DFT results

We ran DFT-HSE06 on the (001) surface of Sn3GeO8 (Immm) (10.0 Å film) and found that its E_surf is 1.21 J m⁻².

When Ru₂IrRhCo₃ (Pm) is calculated with PET-OMat-S (machine-learned potential), the speed of sound (shear waves, polycrystal) is 3.252 km s⁻¹ and the Debye temperature ΘD from the average sound velocity is 458.0 K.

When the (001) surface of YZn3 (Pnma) (5.0 Å film) is calculated with BEEF-vdW, the computed band gap is 0.00 eV.

When As_N in pyrite-type GeN₂ (Pa3̄) (6.25% As substitution) is calculated with DFT-HSE06, the computed largest eigenvalue gap in the neighborhood of the Fermi level is 2.554 eV and the computed energy separation between the highest filled and lowest empty states is 2.554 eV.